| crystal | symmetry | method | result |
|---|---|---|---|
| tetragonal La$_2$MgPd$_4$Sb$_3$ | No. 115 | r²SCAN | optical absorption per unit volume of a small spherical particle in water between 400 and 700 nm 19 μm²/μm³; optical absorption per unit volume of a small spherical particle in water between 700 and 1350 nm 8.5 μm²/μm³ |
| monoclinic BaSr$_2$Al$_2$P$_4$ | No. 12 | r2SCAN+rVV10 | average volume per atom 27.2 Å³ per atom |
| SrTa2O6 | P4/mmm | r²SCAN | bandgap pressure coefficient α$_P$ 10.5 meV/GPa; calculated volumetric deformation potential of the energy gap -2.27 eV; calculated change in the smallest direct energy gap per unit volumetric strain -1.64 eV; bulk modulus (K) 217 GPa |
| Rb5AsSe4Cl2 | Amm2 | r2SCAN with spin–orbit coupling | spin splitting of the valence band 3 meV; α (VB spin splitting) 0.10 eV Å; conduction band spin-splitting energy 0.00 meV |
| orthorhombic La$_2$NiB$_{10}$ | No. 55 | r²SCAN | n(La 5d) per atom summed over filled states 1.8; occupied La 5d band center relative to the Fermi level -4.14 eV; n(La 4f) per atom summed over filled states 0.2; occupied La 4f band center relative to the Fermi level -2.46 eV; n(Ni 3d) per atom summed over filled states 8.6; occupied Ni 3d band center relative to the Fermi level -2.84 eV |
| orthorhombic tantalum monoboride | No. 63 | r²SCAN | ε$_1$ at 633 nm -0.60; absorptive part ε$_2$ of the complex permittivity for 633 nm light 22 |
| monoclinic Tl$_2$MgMnBr$_6$ | No. 14 | r2SCAN+U+rVV10 | net magnetization 0.00 Bohr magnetons per atom |
| orthorhombic Ni$_2$CoO$_2$(BO$_3$) | No. 55 | HSE06 | calculated band gap 3.14 eV |